Simulation summary

At the r²SCAN level, B substituting for Zn (site 3 of 6) in Mg2Zn6S7Se (space group P3m1) (1 in 18) shows a lattice constant a of 3.871 angstrom, a unit-cell edge length c of 25.18 angstrom, a mean dopant-site bond length (CN = 4) of 2.080 angstrom and a per-atom volume change ΔV/V0 of -1.419 %.

According to LDA, Mn₄Pd₅Ag (space group P4/mmm, #123) (remark: not the ground state) has an electronic density of states near the Fermi level (within about 0.4 eV) of 0.500 states/eV per atom, a spin polarisation near the Fermi level of -29.01 % and a largest local spin magnetic moment μ_spin of 3.861 μ_B.

Measurements on undoped Y2O3 (cubic, Ia-3) find a band gap of 5.6 eV. At the evGW0@r2SCAN level, a N-on-O substitution (N_O) (6-fold site) in A-type Y₂O₃ (1 in 18) shows a calculated largest gap near EF of 2.759 eV and a calculated E_LUMO − E_HOMO of 2.183 eV.

At the GGA-PBEsol level, the neutral W vacancy (V_W) (site 1 of 2) in W₂Ir₃Co₃ (space group P6̄m2, #187) (24-atom cell) shows an electronic density of states near the Fermi level (within about 0.4 eV) of 0.986 states/eV per atom, a spin polarisation near the Fermi level of -1.77 %, a M_tot per cell of 1.69 μ_B and a largest local spin magnetic moment μ_spin of 0.221 μ_B.

At the HSE level, BaSrPt (112̄0) (space group P3m1, #156) (11.0 Å film) shows a calculated band gap of 0.00 eV.

According to HSE, Ga substituting for P in CuPN2 (space group I-42d) (1 in 8) has a calculated largest gap near EF of 2.665 eV, a calculated E_LUMO − E_HOMO of 0.000 eV, a M_tot per cell of 2 μ_B and a largest local spin magnetic moment μ_spin of 0.234 μ_B.

At the GGA-PBEsol level, a neutral Ga-on-C antisite in Ti4GaC2 (space group Cmcm) (42-atom cell) shows an electronic density of states near the Fermi level (within about 0.4 eV) of 0.544 states/eV per atom.

According to HSE, ScPdAu₄ (010) (space group C2/m, #12) (17.3 Å film) has a WF of 4.71 eV.